diffusion of the Ti vacancy along the (011) twin boundary in C54 TiSi2, axes ordered a < b < c by RPBE (remark: not checked against measurements) → segregation energy from the same defect in bulk TiSi2 (negative if bound) -0.37 eV
diffusion of the Si self-interstitial along the coincidence interface of C54 TiSi2(001) with two sheets of graphene, matched at 1:4 surface cells, rotated by 0.1°, graphene strained by -2.8% and -3.4%, with a the shortest axis and c the longest by rev-vdW-DF2 (remark: the same calculation in r2SCAN missed its lab check; an idealized interface) → segregation energy from the same defect in bulk TiSi2 (negative if bound) -1.66 eV
diffusion of the Si vacancy along the metastable form of the coincidence interface of C54 TiSi2(001) with N-terminated wurtzite AlN(000-1), 4:9 commensurate surface cells, twist angle 0.1°, in-plane strains of 2.5% and 1.9% in AlN, axes chosen so that a < b < c by RPBE (remark: the same calculation in r2SCAN missed its lab check; an idealized interface; the clean interface may be only metastable) → segregation energy from the same defect in bulk TiSi2 (negative if bound) -2.28 eV
diffusion of the Ti self-interstitial along the coherent interface of C54 TiSi2(001) with O-terminated α-quartz SiO2(0001), matched at 1:1 surface cells, rotated by 0.1°, SiO2 strained by -2.9% and -3.4%, with a the shortest axis and c the longest by PBEsol (remark: the same calculation in r2SCAN missed its lab check; an idealized interface; metastable, as the host can rebuild around the defect; not relaxed in its magnetic state) → segregation energy from the same defect in bulk TiSi2 (negative if bound) -3.38 eV
diffusion of the Si vacancy along the coincidence interface of C54 TiSi2(001) with Ti-terminated TiN(111), 7:19 commensurate surface cells, twist angle 4.2°, in-plane strains of -3.1% and -3.6% in TiN, axes chosen so that a < b < c by PBEsol (remark: the same calculation in r2SCAN missed its lab check; an idealized interface; not relaxed in its magnetic state; the interface was relaxed in a higher electronic state) → segregation energy from the same defect in bulk TiSi2 (negative if bound) -1.63 eV
diffusion of the Ti self-interstitial along the coincidence interface of C54 TiSi2(001) with bcc Ta(110), matched at 6:15 surface cells, rotated by 10.7°, Ta strained by 1.6% and 0.2%, with a the shortest axis and c the longest by r2SCAN (remark: this method missed its lab check; an idealized interface) → segregation energy from the same defect in bulk TiSi2 (negative if bound) -3.15 eV
diffusion of the Si vacancy along the coincidence interface of C54 TiSi2(001) with Si-terminated 3C-SiC(111), 3:7 commensurate surface cells, twist angle 10.7°, in-plane strains of 1.6% and 1% in SiC, axes chosen so that a < b < c by PBEsol (remark: the same calculation in r2SCAN missed its lab check; an idealized interface; may depend on the cell's width) → segregation energy from the same defect in bulk TiSi2 (negative if bound) -1.86 eV